Simulation summary

Formula, Symmetry, System, Theory, Remark, Result
O interstitial in amorphous In-Ga-Zn-O (In:Ga:Zn = 1:1:2), -, "at a site where it rests at charge 0 as a peroxide ion, with O bonded to Zn at 1.96 Å, In at 2.16 Å, and O bonded to Zn at 2.00 Å, Zn at 2.25 Å", hybrid DFT (HSE06), "a learned potential made the glass; not checked against measurements, and a related check on crystals missed; a single hole may be bound too weakly; one site in one model", E_CBM - E(0/−1) 0.35 eV; E_CBM - E(−1/−2) 1.32 eV; E(0/−1) - E_VBM 2.21 eV; E(−1/−2) - E_VBM 1.25 eV
polar o-Hf0.5Zr0.5O2 with 6.25% of the cations replaced by Ce, -, "(001) film at -2% biaxial strain, one quasi-random Hf15Zr15Ce2O64 cell, single domain, axis 1 the long one and 3 along the polarization as counted from fluorite", DFT-PBEsol, not checked against measurements, e33 piezoelectric coefficient -0.91 C/m²; e31 piezoelectric coefficient -0.78 C/m²; e32 piezoelectric coefficient -1.62 C/m²; e15 piezoelectric coefficient 0.01 C/m²; e24 piezoelectric coefficient 0.87 C/m²
interstitial H near the SiO2/GaN interfaces on both polar faces, -, "3.4 Å into the amorphous SiO2 from interface 2, the N face, (000-1), of GaN against SiO2, bonded to 1 O at charge +1, bonded to 1 Ga at charge -1, Fermi level at the VBM of GaN, against H2 molecules", DFT (r2SCAN), one site in one model; includes a wider rearrangement of the stack; not checked against measurements, "ΔE_f, charge state -1 2.73 eV"
cubic Y2O3, -, "N-on-O substitution, charge +2, spin 1/2, about C1 symmetry, nucleus: Y with 5 O at 2.17 to 2.28 Å and 1 N at 2.55 Å, 2.55 Å from the atom with the most spin, mean of 2 alike", r2SCAN on HSE06 geometries, the isotropic part lacks core polarization, A_iso(⁸⁹Y) -14.1 MHz; anisotropic ⁸⁹Y hyperfine parameter b (A∥ = a + 2b) -3.25 MHz
α-cristobalite SiO2(101) with 4.9 Si-CH3 per nm², -, "surface C atom (bonded to 3 H, and to Xe of the adsorbate; 2.0 Å above the adsorbate-free surface's top heavy atom) beside reacted XeF2 (split into CH3FXe (with CH3 from the slab, with no bond to the surface) and F (on Si)), coverage 0.61 per nm²", PBEsol ΔSCF on r2SCAN+rVV10 geometries, "its lab check passed, but had no case like this; other products may be lower", C 1s XPS binding energy referred to the vacuum level of the surface before adsorption and calibrated to a single measured peak 290.42 eV
clean Ru(0001) surface, -, "reaction [C2H3O2]* + Ru(tmm)(CO)3 → [C2H3O2]Ru(tmm)(CO)2* + CO (Ru(tmm)(CO)3 = tricarbonyl(trimethylenemethane)ruthenium) at a full inhibitor layer of acetic acid (bound by AcOH → C2H3O2* + ½ H2; 7.6 per nm²), 1.57 nm² cell", optB88-vdW//r2SCAN+rVV10, not checked against measurements; an unconfirmed saddle, ΔE_TS (vs. separated reactants) 1.78 eV; energy barrier with respect to the adsorbed state 2.26 eV
gas-phase reaction MoOF4 + HOSiH2OSiH2OH → MoO(OSiH2OSiH2OH)F3 + HF, -, second reactant: a molecular model of a pair of neighbouring silanols; surface modeled: silica, CCSD(T)//ωB97X-D3(BJ), "not checked against measurements; the new group bends back onto the metal, which a surface may not allow", ΔH of reaction at 298 K -56.0 kJ mol⁻¹
6-atom magnesium nucleus on the clean α-Al2O3(0001) surface, -, "lowest form found, unreacted with the surface", r2SCAN+rVV10, this method missed its lab check; the flat form isn't level, "energy gain per atom on clustering of isolated adatoms (positive if clustering is favourable) 0.16 eV; dissociation energy for loss of one atom as an isolated adatom 0.10 eV; excess energy per atom relative to the bulk metal -0.04 eV; per-atom atomization energy of the supported cluster, to free atoms and the bare surface 1.86 eV; energy required to break up into separate 4- and 2-atom clusters on the surface 0.78 eV; energy required to break up into separate 3- and 3-atom clusters on the surface -0.11 eV"
gas-phase electron-impact dissociative ionization BHI2 + e⁻ → I⁺ + BHI + 2e⁻, -, -, PBE0-D3(BJ)//ωB97X-D3(BJ), not checked against measurements, thermochemical reaction threshold ΔE(0 K) 13.90 eV
the gas-phase dissociative ionization e⁻ + Ni(CO)2(NCMe) → Ni(CO)2 + MeCN⁺ + 2 e⁻, -, NCMe: acetonitrile, r2SCAN-D4//ωB97X-D3(BJ), not checked against measurements, thermochemical reaction threshold ΔE(0 K) 12.92 eV
diamond cubic Si, -, "interstitial Sc, net spin 0 μB at charge +3 and 1 μB at charge +2", hybrid DFT (HSE06), -, configuration coordinate displacement ΔQ for the +3/+2 transition 0.75 amu^½ Å; ΔR_max between charge states +3 and +2 0.04 angstrom
cyclo[C(O)CH2CH2CHCHCH2CH2CH]_ads → cyclo[C(O)CH2CHCHCHCH2CH2CH]_ads + H_ads at the copper (111) surface, -, -, RPBE//rev-vdW-DF2, -, activation energy (E_a) relative to the adsorbed reactant state 1.50 eV
thermal ALD of MoSi2 on Si-terminated tetragonal MoSi2(112) using MoCl5 and then SiH4, -, "doses: 10 Pa for 2 s then 100 Pa for 10 s, with 5 s purges", a mean-field microkinetic model on rev-vdW-DF2 (worse than guessing on published processes), "this model missed its lab check; some by-products' volatility is assumed; saturation is unsure, as dense layers rebuild the surface; etching; that may be false, as this functional puts deposition too far uphill; the amount may depend on the film's assumed reach", net number of Mo atoms deposited per unit area per cycle at 200 °C -2.6 atoms/nm²; net number of Si atoms deposited per unit area per cycle at 200 °C -5.2 atoms/nm²; net number of Mo atoms deposited per unit area per cycle at 300 °C -5.0 atoms/nm²; net number of Si atoms deposited per unit area per cycle at 300 °C -10 atoms/nm²; net number of Mo atoms deposited per unit area per cycle at 400 °C -5.0 atoms/nm²; net number of Si atoms deposited per unit area per cycle at 400 °C -10 atoms/nm²
polar orthorhombic (Pca21) ZrO2 with Mg on 6.25% of the cation sites and compensating vacancies on 3.12% of the O sites, -, "(111) film at 0% biaxial strain, one quasi-random Zr30Mg2O62 cell", r2SCAN+rVV10, -, "V/N_cation 33.68 Å^3; average anion off-centering along the polar direction, relative to the fluorite sites 0.233 angstrom; mean in-plane stress (tensile positive) -1.3 GPa"
amorphous oxide with a metal composition of In:Ga:Zn = 2:1:2, -, "O atom (neighbours Ga at 1.95 Å (which has 4 O), Zn at 2.08 Å (4 O), In at 2.12 Å (6 O), In at 2.27 Å (6 O); 2.77 Å from the defect) at an O vacancy holding two H (charge 0; as two H on metals; the missing O was bonded to 2 In, 1 Ga and 1 Zn; nearest metals Zn at 1.9 Å, In at 2.2 Å, Ga at 2.3 Å, In at 2.6 Å and Zn at 3.1 Å)", r2SCAN ΔSCF, not checked against measurements; a learned potential made the glass; includes a lasting rearrangement of the glass, O 1s binding energy relative to the average for oxygen in the defect-free film 0.17 eV
Pt2Mo-type VNi2, "Immm, No. 71", "(100) top surface, current along [010], single crystal with fully diffuse surfaces", r2SCAN + a Boltzmann size-effect model, not checked against measurements; its bulk resistivity comes from a calculation that missed its lab check, thin-film resistivity at 295 K and 5 nm thickness 22.2 μΩ cm; thin-film resistivity at 295 K and 10 nm thickness 17.9 μΩ cm; thin-film resistivity at 295 K and 20 nm thickness 15.7 μΩ cm